Calculated properties

When IrAl2 (Pmmm) is calculated with r2SCAN+D3(BJ)-ATM+SOC, the V/N is 14 Å³ per atom.
We ran PBEsol on Sn2PbFe3 (P6/mmm) (remark: not the ground state) and found that its V/N is 18 Å³ per atom.